First-principles data

compound	space group	theory	result
Zn2ZrHf3N2	Cm	r²SCAN	volume 15.5 Å3/atom
NiYGe2	R-3m	HSE	computed band gap E_g 0.00 eV